Simulation summary

r2SCAN gives BaAs2O6 (space group P63/mcm) a nearest-neighbour As–O distance of 1.84 angstrom and a nearest-neighbour Ba–O distance of 2.67 angstrom.

r2SCAN gives BaLaB12 (space group P4/mmm) a 5p orbital population per Ba atom (occupied states) of 5.9, an EF-referenced center of mass of the occupied Ba 5p partial DOS of -13.08 eV, a 5d orbital population per La atom (occupied states) of 1.6, an EF-referenced center of mass of the occupied La 5d partial DOS of -4.60 eV, a 4f orbital population per La atom (occupied states) of 0.2 and an EF-referenced center of mass of the occupied La 4f partial DOS of -2.91 eV.